{"formula": "CdI2-type HfSe2", "case": "scheme: MBD-FI, parts: layers", "xc": "HSE06+MBD-FI", "exfoliation energy E_exf from HSE06 with the MBD-FI dispersion correction [meV Å⁻²]": 16.1}